DFT results

| compound | symmetry | system | theory | remark | formation energy [eV] |
|---|---|---|---|---|---|
| RuIrO4 | Cmmm | neutral C interstitial, 24-atom cell, from the pure elements | optB86b-vdW | doubtful: it includes the strain energy of another functional's geometry | 3.99 |
| BiPd4Pt4 | I4/mmm, #139 | neutral H_i, 27-atom cell, from the pure elements | LDA | doubtful: it includes the strain energy of another functional's geometry | -0.43 |
| CoBaKH6 | F-43m, #216 | neutral v_K, 36-atom cell, from the pure elements | r²SCAN | - | 3.42 |
| Al2ZnCu3 | Imma, #74 | neutral Zn_Cu (14-fold site), 24-atom cell, from the pure elements | r2SCAN+D3(BJ) | doubtful: it includes the strain energy of another functional's geometry | 0.87 |
| Al2In2PSb3 | Pm, #6 | neutral v_In (next to 1 P and 3 Sb), 32-atom cell, from the pure elements | r²SCAN | - | 1.89 |
| Ni5Co6Ir | Cmmm, #65 | neutral Ni_Co (next to 4 Co, 2 Ir and 6 Ni), 36-atom cell, from the pure elements | N12 | doubtful: it includes the strain energy of another functional's geometry | -0.03 |
| AlZn8Mg3 | Cm, #8 | neutral Al_Zn (site 2 of 4), 36-atom cell, from the pure elements | PET-OMAD-S (machine-learned potential) | - | 0.29 |
| Al4Ga4N5As3 | Cm, #8 | neutral v_Ga (next to 2 N), 32-atom cell, from the pure elements | vdW-DF-cx | doubtful: it includes the strain energy of another functional's geometry | 0.18 |
| In6P2As3Sb | P1, #1 | neutral As_In (site 6 of 6), 24-atom cell, from the pure elements | PET-OMat-S (machine-learned potential) | - | 1.34 |
| Pd2CuSn | Pmmm | neutral Cu vacancy (next to 8 Pd and 4 Sn), 32-atom cell, from the pure elements | GGA-PBEsol | - | 0.45 |
| Ni13Cr2 | P-1, #2 | neutral v_Ni (site 5 of 7), 30-atom cell, Ni-rich | GGA-PBEsol | doubtful: the cells may be in different spin or electronic states, so their differences needn't come from the stated change | 1.92 |
| Ti3VGe4Si4 | C2 | neutral H interstitial, 36-atom cell, from the pure elements | MACE-MPA-0 (machine-learned potential) | - | 0.44 |
| B2AsP | P-4m2, #115 | neutral v_As, 32-atom cell, from the pure elements | MACE-MPA-0 (machine-learned potential) | - | 3.16 |
| Zr3GeO8 | I-42m, #121 | neutral Ge_Zr (4-fold site), 24-atom cell, from the pure elements | LDA | doubtful: it includes the strain energy of another functional's geometry | 6.55 |
| MoTaS2Se2 | Pmc21, #26 | neutral Ta_Mo, 24-atom cell, from the pure elements | rVV10 | - | -0.48 |
| In2Ca2SrGe | Cmcm, #63 | neutral v_Ge, 36-atom cell, from the pure elements | r2SCAN+D3(BJ) | - | 2.06 |
| CaSeO4 | I41/a | neutral Se vacancy, 24-atom cell, from the pure elements | SevenNet-0 (machine-learned potential) | - | 5.59 |
| ZrHf4C4N | R3m, #160 | neutral N_i, 40-atom cell, from the pure elements | PET-OMAD-S (machine-learned potential) | - | 2.33 |
| MgPt3O8 | R-3m | neutral Pt-on-Mg antisite, 48-atom cell, from the pure elements | optPBE-vdW | doubtful: it includes the strain energy of another functional's geometry | 3.87 |
| CuBa2O2F2 | I4/mmm, #139 | neutral v_F, 35-atom cell, from the pure elements | r²SCAN | - | 5.42 |
| CuSrGe | P4/nmm, #129 | neutral v_Cu, 24-atom cell, from the pure elements | PET-OMat-S (machine-learned potential) | - | 0.78 |
| Hg2Zn3S4Se | I-4m2 | neutral Se-on-Hg antisite, 30-atom cell, from the pure elements | r²SCAN | - | 2.09 |
| CaMg14Zr | P4/mmm | neutral Zr-on-Mg antisite (site 4 of 5), 32-atom cell, from the pure elements | r2SCAN+rVV10 | doubtful: it includes the strain energy of another functional's geometry | 0.22 |
| Hf3Co2Si4 | C2/m, #12 | neutral v_Hf (13-fold site), 27-atom cell, from the pure elements | OFR2 | doubtful: it includes the strain energy of another functional's geometry | 3.14 |